With PBE0-D3(BJ)//ωB97X-D3(BJ), we obtain for the gas-phase ion-pair formation e⁻ + MoMe(CO) → Mo(CO)⁺ + CH3⁻ + e⁻ (remark: not checked against measurements) a thermochemical threshold energy at 0 K of 9.08 eV.

Calculations on the dissociative (e,2e) reaction of gas-phase B2Cl4 leading to neutral BCl2BCl and the Cl⁺ ion (parent molecule: diboron tetrachloride) with ωB97M-V//ωB97X-D3(BJ) (remark: not checked against measurements) yield a thermochemical threshold energy at 0 K of 17.72 eV.